triclinic C<sub>4</sub>Co<sub>4</sub>Na<sub>12</sub>O<sub>28</sub>P<sub>3</sub>Se in P1, #1 was studied in r2SCAN+U (remark: the magnetic order is undecided), where its net magnetization equals 0.1 μ_B/atom. Within r2SCAN meta-GGA, hexagonal Er<sub>2</sub>FeIr<sub>3</sub> in P6<sub>3</sub>/mmc, #194 (remark: 4f moments left out) is found to have a net magnetization of 0.0 μ_B/atom. triclinic Na<sub>2</sub>Ni<sub>3</sub>O<sub>5</sub> in P-1, #2 was studied in r2SCAN+U, where its net magnetization equals 0.0 μ_B/atom. Within r2SCAN meta-GGA, Y2Ni in C2/m (remark: the magnetic order is undecided) is found to have a net magnetization of 0.2 μ_B/atom. Within r2SCAN meta-GGA, orthorhombic BaCuS<sub>3</sub>Sc in Cmcm, #63 is found to have a net magnetization of 0.0 μ_B/atom. orthorhombic In<sub>2</sub>P<sub>4</sub>Sr<sub>3</sub> in Pnnm, #58 was studied in HSE06 hybrid DFT, where its net magnetization equals 0.0 μ_B/atom. tetragonal SSeZn<sub>2</sub> in P-4m2, #115 was studied in r2SCAN+rVV10, where its net magnetization equals 0.0 μ_B/atom. Fe3Pd4 in I4/mmm was studied in r2SCAN meta-GGA, where its net magnetization equals 1.6 μ_B/atom. Within HSEsol, InAl31Sb16P16 in C2 is found to have a net magnetization of 0.0 μ_B/atom. Within HSE06 hybrid DFT, NbO2 in P21/c is found to have a net magnetization of 0.0 μ_B/atom. Within r2SCAN meta-GGA, orthorhombic AlAu in Pnma, #62 is found to have a net magnetization of 0.0 μ_B/atom. Within r2SCAN meta-GGA, tetragonal BaPt<sub>2</sub>S<sub>3</sub> in P4<sub>1</sub>2<sub>1</sub>2, #92 is found to have a net magnetization of 0.0 μ_B/atom. monoclinic AsO<sub>16</sub>P<sub>3</sub>Sb<sub>4</sub> in Cm, #8 was studied in vdW-DF-cx, where its net magnetization equals 0.0 μ_B/atom. cubic La<sub>4</sub>Rh<sub>3</sub> in I-43d, #220 was studied in r2SCAN+rVV10, where its net magnetization equals 0.0 μ_B/atom. Within r2SCAN+U, Magnéli phase O<sub>17</sub>Ti<sub>9</sub> is found to have a net magnetization of 0.0 μ_B/atom. Within r2SCAN+rVV10, triclinic Ag<sub>8</sub>AuGe<sub>4</sub>Hg<sub>3</sub>S<sub>8</sub>Te<sub>8</sub> in P1, #1 is found to have a net magnetization of 0.0 μ_B/atom. Within r2SCAN meta-GGA, rhombohedral BrF<sub>2</sub>Y in R-3m, #166 is found to have a net magnetization of 0.0 μ_B/atom. orthorhombic PdTa<sub>4</sub> in Fmmm, #69 was studied in r2SCAN meta-GGA, where its net magnetization equals 0.0 μ_B/atom. Within r2SCAN meta-GGA, CrP4 in C2/c (remark: the magnetic order is undecided) is found to have a net magnetization of 0.0 μ_B/atom. Mg3MnTe4 in P-4m2 was studied in r2SCAN+rVV10, where its net magnetization equals 0.0 μ_B/atom. Within r2SCAN+rVV10, HfSbTe in Immm is found to have a net magnetization of 0.0 μ_B/atom. Within r2SCAN meta-GGA, tetragonal Ag<sub>2</sub>CdGeTe<sub>4</sub> in I-4, #82 is found to have a net magnetization of 0.0 μ_B/atom. trigonal O<sub>8</sub>SrZn<sub>7</sub> in P3m1, #156 was studied in HSE06 hybrid DFT, where its net magnetization equals 0.0 μ_B/atom. Within r2SCAN meta-GGA, tetragonal CuLaPd<sub>2</sub> in I4/mmm, #139 is found to have a net magnetization of 0.0 μ_B/atom.